Mo2WSe4Te2 (P-6m2, No. 187) | r2SCAN+D3(BJ) | volume per atom 22.7 Å³/atom
V5CoGe2 (P-4m2) | MACE-MPA-0 (machine-learned potential) | GH 80.52 GPa | Young's modulus (Voigt–Reuss–Hill average) 209.9 GPa | C11 286.3 GPa | C12 141.0 GPa | C13 109.1 GPa | C33 307.6 GPa
PtIrBaO6 (P312, No. 149), +1% biaxial strain in the (0001) plane, other dimensions held | M06-SX | maximum local spin moment 1.608 μ_B
TaCl4 (C2/m) | DFT-HSE06 | calculated band gap 2.12 eV
LiKSe (P4/nmm, No. 129) | DFT-PBEsol | average electron effective mass 0.27 m0
Ga3PBi2 (P4/mmm, No. 123), on the lattice of In3PBi2 | DFT-r2SCAN | mean nearest-neighbour (NN) spacing 2.992 Å | mean first-shell distance at the Ga site 3.343 Å
NiPt3Fe4 (Pmmm, No. 47) | DFT-HSE06 | compression modulus 179 GPa
InKSe2 (R-3m, No. 166) | DFT-PBEsol | compression modulus 40 GPa
CaInLaTe3 (Cmcm, No. 63) | DFT-r2SCAN | enthalpy of formation -1.27 eV per atom
Mn2Mg2S3Te (R3m, No. 160) | MACE-MPA-0+D3(BJ) (machine-learned potential) (remark: without LO-TO splitting) | highest Γ-point phonon frequency 336 1/cm
BiIn2Au2 (P-3m1, No. 164) | rMS-RPBEl | enthalpy of formation -0.15 eV per atom
In2TeS (Ima2), +2.4% biaxial strain in the (001) plane | DFT-HSE06 | calculated smallest direct gap 0.577 eV